Simulation summary

HSE06+D3 gives orthorhombic SeO2 in Pmc2_1 (+1% (010) biaxial strain) a strain normal to the (010) plane of -0.565 %.